Q: What does vdW-DF give for a neutral O vacancy (VO) in cubic WO₃ (simulation box of 32 atoms) (remark: doubtful: the moment doesn't fit the electron count, so bands are partly filled on this k-mesh)?
A: The total spin magnetic moment of the cell is 0.664 μB and the maximum atom-resolved spin moment is 0.134 μB.